Computed values

monoclinic Th2AsO3 [C2/m], temperature: 300 by r²SCAN => lattice thermal conductivity along the most conductive direction at room temperature (BTE, r2SCAN) 8.66 W/m·K, lattice thermal conductivity along the least conductive direction at room temperature (r2SCAN) 3.09 W/m·K, ratio of the largest to the smallest principal lattice thermal conductivity at room temperature calculated with r2SCAN 2.8, isotropic average of the lattice thermal conductivity tensor at room temperature without isotopic disorder (phonon Boltzmann equation, r2SCAN meta-GGA) 6.54 W/m·K, mean phonon Γ/ω at room temperature (r2SCAN BTE) 1.9 %, κ-weighted median phonon MFP (r2SCAN, BTE, 300 K) 28.6 nm
hexagonal CaMgAg [P-62m] by r2SCAN, for the best-conducting or the mean polarisation (remark: above a zero of ε1 at 4.96 eV that is too damped to count) => energy of the lowest-lying plasmon mode for the most conducting or the mean polarization 9.12 eV
YCuS2 [Pnma] by r2SCAN+rVV10 => mass density 4.39 g/cc, signed distance to the hull of all other phases (positive above) 19 meV/atom, cohesive energy per atom 5.27 eV atom⁻¹
hexagonal Hf2InB [P63/mmc] by phonons alone in r2SCAN, at 300 K => mean free path of conduction electrons at room temperature with the r2SCAN meta-GGA 5.4 nm
Cu3TaTe2S2 [Cmm2] by the Wannier-Mott model (on r2SCAN's masses and permittivity) => effective Bohr radius of the Mott-Wannier exciton 7.3 angstrom, exciton binding energy in the hydrogenic Wannier model 0.137 eV
rhombohedral PbBi2Po4 [R-3m] by optB86b-vdW => volume per atom 36.4 A^3/atom
orthorhombic Ba2Ca2Rh3H12 [Fmmm] by PBEsol => mass density 5.24 g/cc, density of states at the Fermi energy 0.17 per eV per atom
cubic Li6CaBr8 [Fm-3m] by r²SCAN (remark: without LO-TO splitting) => highest phonon wavenumber at q = 0 (without LO–TO splitting) 341 cm^-1